Simulation summary

ZrNi$_{2}$Si in P6$_{3}$/mmc, (10$\bar{1}$0) slab, 3.4 Å thick film; BEEF-vdW; work function 3.8 eV
Ba$_{3}$SnCl$_{2}$ in Immm, (100) slab, 9.5 Å thick film; DFT (r2SCAN); work function 2.2 eV
B11 TiAu in P4/nmm, (100) slab, 8.3 Å thick film; DFT (r2SCAN); work function 3.7 eV
ScCuIn in P$\bar{6}$2m, (10$\bar{1}$0) slab, 19.0 Å thick film; hybrid DFT (HSE06); work function 3.8 eV